DFT results

1. LaRh6GeSi3 [P-6m2]: r2SCAN ω_p 3.29 eV, RMS Fermi velocity 4.39 ×10⁵ m/s, ρλ 21.2 ×10⁻¹⁶ Ω m², plasma frequency along the direction where it is lowest 2.99 eV, maximum plasma energy ħω_p 3.82 eV, ρλ along the most favorable axis 16.4 ×10⁻¹⁶ Ω m²
2. MgIr2Sn [P4/mmm]: r2SCAN ω_p 5.00 eV, RMS Fermi velocity 7.17 ×10⁵ m/s, ρλ 14.9 ×10⁻¹⁶ Ω m², plasma frequency along the direction where it is lowest 4.22 eV, maximum plasma energy ħω_p 6.27 eV, ρλ along the most favorable axis 8.93 ×10⁻¹⁶ Ω m²